{"compound": "Ag3KSe4Zr", "space_group": "P-43m", "method": "GGA-PBEsol", "one-third of the trace of the high-frequency dielectric tensor": 5.542, "directionally averaged long-wavelength refractive index": 2.354, "optical anisotropy Δn (ne − no)": 0.000}
{"compound": "AgAuScY", "system": "thin (110)-oriented layer, approximately 10 Å thick, with Zn on the outermost Ag sites", "method": "HSE", "calculated bandgap energy [eV]": 0.00}
{"compound": "AuS2ScSeSn", "space_group": "Cmcm", "system": "(010) surface plane, film thickness 21.0 Å", "method": "PET-MAD-S 1.6 (machine-learned potential)", "γ_surf [J/m^2]": 0.24}
{"compound": "B1 PbS", "system": "(110) surface plane, film thickness 12.5 Å", "method": "GGA-PBEsol", "VBM depth below vacuum [eV]": 4.56, "lab value": "PbS (Fm-3m): ionisation energy 5 eV (photoemission threshold)"}
{"compound": "Ag3F7Si", "space_group": "Cm", "system": "substitutional lead on the silver site (PbAg) (3-fold site), 1 in every 9 substituted", "method": "GGA-PBEsol", "calculated max. energy gap near EF [eV]": 1.234, "calculated E_LUMO − E_HOMO [eV]": 0.000}
{"compound": "Ca5Bi3", "space_group": "P63/mcm", "system": "neutral Bi vacancy, 32-atom cell, Ca-rich", "method": "SevenNet-l3i5 (machine-learned potential)", "formation energy E_f [eV]": -0.02}
{"compound": "Ba2CoCu2O2Se2", "space_group": "I4/mmm", "method": "r²SCAN", "remark": "doubtful: the cells may be in different spin or electronic states, so their differences needn't come from the stated change", "N(E) within ~0.4 eV of EF [states/eV per atom]": 0.250, "spin polarization around the Fermi energy [%]": -53.14}
{"compound": "CHf3Sb", "space_group": "Cmcm", "system": "(100) surface plane, film thickness 7.0 Å", "method": "MACE-MPA-0 (machine-learned potential)", "γ_surf [J/m^2]": 1.91}